Within r2SCAN, Mo3TiC2N2 (P3m1, no. 156) (remark: doubtful: it includes the strain energy of another functional's geometry) is found to have an alloy formation enthalpy from the P-6m2 parent compounds TiMo3N4 and TiMo3C4 of -52.01 meV atom⁻¹.